1. InS [R3m]: r²SCAN+rVV10 mean on site force constant (In) 141 N/m, mean on site force constant (S) 126 N/m